DFT results

Disorder due to antisite defects in scandium trialuminide [Pm-3m] (LRO parameter 0.00, ordered = 1, random = 0) was studied in GGA-PBEsol (remark: the lattice partly rebuilt itself on relaxing; a cell changed shape, which a film might not allow), where its root-mean-square displacement of the atoms from their lattice sites equals 0.52 Å and its largest principal strain against the perfect crystal at equal volume (in any cell, uncertain by up to 2 points) equals 20.3 %.
the (221) twin boundary in m-HfO<sub>2</sub> was studied in HSE06 (remark: not checked against measurements), where its grain boundary energy equals 1.698 J/m².